formula, space group, system, method, remark, result
m-hafnia, -, interstitial Li atom, DD-RSH-CAM, this charge state isn't settled, "nearest-neighbour Li–O distance, charge state -1 1.85 Å"
wurtzite BeO, P63mc, interstitial Li, r2SCAN meta-GGA, this charge state isn't settled, "nearest-neighbour Li–O distance, charge state 0 1.79 Å"
cubic Y2O3, Ia-3, "Li on Y's site, on the 8a site with 6 O neighbours at a mean 2.28 Å", r2SCAN meta-GGA, this charge state isn't settled, "nearest-neighbour Li–O distance, charge state +2 1.97 Å; displacement of Li from the lattice site in charge state +2 0.80 Å; nearest-neighbour Li–O distance, charge state +1 1.96 Å; displacement of Li from the lattice site in charge state +1 0.66 Å; nearest-neighbour Li–O distance, charge state -1 2.06 Å; displacement of Li from the lattice site in charge state -1 0.45 Å"